clean (0001) surface of ruthenium, reaction Cu(hfac)2 → C10HCuF12O4* + H* (by C-H scission; Cu(hfac)2 = bis(hexafluoroacetylacetonato)copper), at a gas pressure of 10 Pa, in a 1.57 nm² simulation cell
functional: transition-state theory on rev-vdW-DF2//r2SCAN+rVV10
remark: this method missed its lab check on sticking probabilities; assumes that the H is carried off; crowded by its periodic images; the adsorbed molecule has a nearly broken bond
log10 of net reaction events per site per second at 150 °C, disregarding competing reactions: -1.9
log10 of net reaction events per site per second at 250 °C, disregarding competing reactions: 1.0
log10 of net reaction events per site per second at 350 °C, disregarding competing reactions: 3.0
log10 of net reaction events per site per second at 450 °C, disregarding competing reactions: 3.8

a-HfO2 with 6.7 OH groups per nm² after chemisorption of Ru(DMBD)(CO)3 as Ru(DMBD)(CO)2* with loss of CO, reaction Ru(dmbd)(CO)2* + H2 → Ru(dmbd)(CO)2(H2) (which leaves the surface), at a gas pressure of 10 Pa, in a 1.19 nm² simulation cell
functional: transition-state theory on HSE06-D3(BJ)//r2SCAN+rVV10
remark: not checked against measurements; one patch of a glass that a learned potential made; the precursor's own reaction is doubtful
log10 of net reaction events per site per second at 150 °C, disregarding competing reactions: -3.1
log10 of net reaction events per site per second at 250 °C, disregarding competing reactions: -1.7
log10 of net reaction events per site per second at 350 °C, disregarding competing reactions: -0.7
log10 of net reaction events per site per second at 450 °C, disregarding competing reactions: 0.0